* Ca₃SnSe₄ in #221: PBEsol VRH shear modulus G 31.01 GPa, E_Hill 77.59 GPa, highest phonon frequency at q = 0 for the cell used in the calculation 188.1 cm-1, Hill-averaged Poisson ratio 0.251, longitudinal acoustic velocity (polycrystalline average) 4.568 km/s, transverse acoustic velocity vT in polycrystalline form 2.633 km/s
* HfMoGa in #74: BLYP mean density of states in a window of roughly ±0.2 eV centred on EF 0.712 states/eV per atom
* 9R perovskite BaSiO₃, -4.5% uniaxial strain along [1-100]: r2SCAN+D4 (remark: without LO-TO splitting) highest phonon wavenumber at q = 0 (without LO–TO splitting) 829 cm-1
* Cr3Si-type Nb₃Si: TM mean density of states in a window of roughly ±0.4 eV centred on EF 1.082 states/eV per atom
* SnCu in #63: TPSS mean density of states in a window of roughly ±0.2 eV centred on EF 0.368 states/eV per atom, avg. Fermi velocity vF 10.23 10⁵ m/s, ΔE relative to P63/mmc 23.69 meV/atom
* ordered Ga₀.₄Al₀.₆As₀.₈P₀.₂ in #160: PBEsol mh* (harmonic average over directions) 0.183 m₀, VRH shear modulus G 42.30 GPa, E_Hill 106.6 GPa, elastic tensor component C11 138.4 GPa, elastic tensor component C12 46.15 GPa
* NbGe₂ in #139, on the lattice of WGe2: PBEsol mean density of states in a window of roughly ±0.2 eV centred on EF 0.302 states/eV per atom, avg. Fermi velocity vF 7.018 10⁵ m/s
* YFe₂P₂ in #139: HSE06 formation enthalpy -0.63 eV/atom